Computed values

Task: estimate the r2SCAN+D3(BJ) result for a freestanding sheet of AlI3 (+2% biaxial strain in its plane).
Answer: CBM depth below vacuum 3.67 eV

Q: What does PBE give for LiMg in #221 (on the lattice of MgAg)?
A: The average DOS within approximately ±0.2 eV of the Fermi level is 0.397 states/eV per atom, the average electron speed at the Fermi level is 9.043 10⁵ m/s, the isotropic shear modulus μ (Hill approximation) is 20.90 GPa, the VRH-averaged elastic modulus E is 52.50 GPa, the C11 is 49.75 GPa and the C12 is 28.98 GPa.

Q: What does RPBE give for LiNbO3-type MgO3Si (-2.4% biaxial strain in the (0001) plane)?
A: The theoretical Eg^dir is 5.464 eV.
As measured, unstrained MgO3Si (enstatite, Pbca) has a band gap of 8.8 eV (300 K, normal-incidence specular reflectance).

Q: What does r2SCAN give for NbO8Rb3 in #121 (remark: doubtful: it includes the strain energy of another functional's geometry)?
A: The heat of formation is -1.51 eV/atom.

Task: estimate the r2SCAN result for a sheet of PbGeO2.
Answer: ionisation energy 4.80 eV

Task: estimate the rev-vdW-DF2 result for BiO6Pb2Ta in #25.
Answer: a-axis length 3.942 Å, cell parameter along the b axis 7.974 Å, lattice constant c 5.395 Å, density 8.815 g cm⁻³, avg. NN distance rNN 2.095 Å and shortest center-to-vertex distance in the Bi coordination polyhedron 2.235 Å

Q: What does PBE give for Ga2O4Pb in #9 (remark: doubtful)?
A: The conduction-band effective mass is 0.98 m0.

Task: estimate the PW91 result for InO2Ta in #187.
Answer: average DOS within approximately ±0.2 eV of the Fermi level 0.345 states/eV per atom, isotropic shear modulus μ (Hill approximation) 54.46 GPa, VRH-averaged elastic modulus E 139.1 GPa, C11 277.1 GPa, C12 115.6 GPa and C13 -4.40 GPa

Task: estimate the PBEsol result for AlC3Hf5Si in #160.
Answer: average DOS within approximately ±0.2 eV of the Fermi level 0.309 states/eV per atom

Q: What does PBE give for AlZn in #8 (-1% biaxial strain in the (001) plane)?
A: The longest center-to-vertex distance in the Zn coordination polyhedron is 2.857 Å and the strain component in the direction normal to (001) is 1.039 %.

Q: What does LDA give for MoSeTe in #187 (-3% biaxial strain in the (0001) plane)?
A: The average volume per atom is 20.5 A^3/atom.

Task: estimate the PET-OMAD-S (machine-learned potential) result for ordered Zr0.5Ti0.5Mo2N3 in #164.
Answer: B0 310 GPa

Task: estimate the revPBE result for ReS4Ti in #187.
Answer: average DOS within approximately ±0.2 eV of the Fermi level 0.696 states/eV per atom

Q: What does PBE give for TiCo6Si6 in P6/mmm?
A: The magnetic moment is 0.00 Bohr magnetons per atom.

Task: estimate the PBE result for AlCuSe4Si in #82 (-3% biaxial strain in the (001) plane) (remark: without LO-TO splitting).
Answer: highest phonon wavenumber at q = 0 (without LO–TO splitting) 414 cm⁻¹

Q: What does GFN1-xTB (tight binding) give for Pb3SnTe4 in #65?
A: The average volume per atom is 28.8 A^3/atom.